free-standing (001) slab of monoclinic (P21/c) HfO2 with 6 cation layers, surface excess of 2 O per 26 Å² on each side, as peroxo species
functional: PBEsol on r2SCAN+rVV10 geometries
remark: not checked against measurements
surface formation energy (mean of both faces, relative to the crystal and free O2 at 0 K): 1.92 J m⁻²
relative energy (references: bulk monoclinic P21/c and free O2, 0 K): 525.3 meV per cation
chemisorption energy per O from O2 as a peroxo species on the bare film (negative when favoured): 0.178 eV
abs. face-to-face vacuum-level offset: 0.00 eV